According to HSEsol, Ti₂Nb₃N₅ (I4/mmm, #139) has a density of states within about 0.2 eV of the Fermi level of 0.347 states/eV per atom.
At the HSE06 level, a (100)-oriented surface of Rb₂PdSSe (Imm2, #44) (7.4 Å thin film) shows an electron affinity of 1.90 eV.